Simulation summary

We ran RPBE//rev-vdW-DF2 on the reaction TiF2* → TiF* + F* on Al-terminated γ-TiAl(110) precovered with 17.5 Al per nm² (periodic surface cell of 1.37 square nanometres) and found that its activation barrier from the adsorbed reactant is 0.51 eV, its reverse activation barrier from the separately adsorbed products is 0.44 eV and its energy of the transition state less that on the clean surface, both relative to the gas is -0.16 eV. When an O atom (bonded to 3 Ga and 1 Zn; 3.32 Å from the defect) at interstitial H (charge +1; as a hydroxyl; nearest metals Ga at 2.4 Å, Zn at 2.6 Å, Ga at 2.7 Å, Zn at 2.9 Å and Ga at 3.1 Å) in amorphous gallium-zinc oxide (1:1 Ga:Zn) is calculated with LAK on r²SCAN geometries (remark: such values missed their lab check; a learned potential made the glass), the quadrupole coupling C_Q of ¹⁷O is 3.60 MHz. We ran r²SCAN on an O atom (bonded to 3 In; to 4 In without the defect; 3.12 Å from the defect) at interstitial H (charge -1; as a hydroxyl; nearest metals Ga at 2.5 Å, In at 2.7 Å, Ga at 3.1 Å, In at 3.2 Å and Ga at 3.2 Å) in amorphous indium-gallium oxide (1:2 In:Ga) (remark: not checked against measurements; a learned potential made the glass; the structure isn't a minimum in HSE06; metals trap two of the electrons, and in HSE06 such forms are almost never as stable as charge +1; includes a lasting rearrangement of the glass; without the cell's charged background, about 0.2 eV higher per unit of positive charge; with the core hole its sign may differ) and found that its initial-state O 1s binding-energy shift (relative to its element's mean in the defect-free film) is -0.24 eV and its initial-state O 1s binding-energy shift (relative to the same atom without the defect) is -0.61 eV. We ran r²SCAN on GaInSe2Te monolayer (α-In2Se3 type, Se-Ga-Te-In-Se bottom to top) (AbBaC stacking (polar) at the polar form's lattice, energy zero at the polar form with the 4-fold metal below) (remark: not checked against measurements; rough, as the gap is nearly or fully closed; the gap closes away from the polar form, so it's sensitive to the k-mesh) and found that its energy relative to the polar form is -4.24 meV per 5-atom cell. When interstitial O near the interface of SiO2 on Si0.75Ge0.25(001) strained to Si (2.5 Å into the Si0.75Ge0.25 from interface 1, bonded to 2 Si at charge 0) is calculated with HISS (remark: one site in one model; shallow levels aren't counted), the stable charge across the gap of Si0.75Ge0.25 is 0.00 e. We ran HSE06 on Os on Si's site in 4H-SiC (space group P63mc) (4H polytype, charge +2, spin 1, on the quasi-cubic site of Si, about C3v symmetry, nucleus: Os with 4 C at 1.94 Å, part of the defect and with the most spin) (remark: transition-metal guests' couplings missed their lab check; much of the isotropic part may be the PAW potential's error; the PAW potential made test molecules' isotropic parts too large; the orbital term is left out, and may be large; the isotropic part lacks core polarization; in a test radical the isotropic part was over 25% off the all-electron value) and found that its principal ¹⁸⁹Os hyperfine value (smallest in size) is -164 MHz, its principal ¹⁸⁹Os hyperfine value (middle in size) is -178 MHz and its principal ¹⁸⁹Os hyperfine value (largest in size) is -178 MHz. When Zr(CH3O) on Al-terminated D0₂₃-ZrAl3(110) is calculated with RPBE//rev-vdW-DF2 (remark: the same calculation in rev-vdW-DF2 missed its lab check), the formation energy (against Zr(s), CH4(g), H2O(g) and H2(g)) is -0.40 eV. We ran RPBE//rev-vdW-DF2 on the reaction Ir(MeCp)(cod)* → Ir(cyclo[C(CH2)CHCHCHCH])(cod)* + H* on Ir(211) precovered with 5.5 H per nm² (1.82 nm² cell, cod: 1,5-cyclooctadiene) (remark: the barrier may be far too high, as the path may not begin at the reactant's lowest pose; any barrier to entering the layer is left out) and found that its energy of the transition state relative to the gas-phase reactant is 1.30 eV.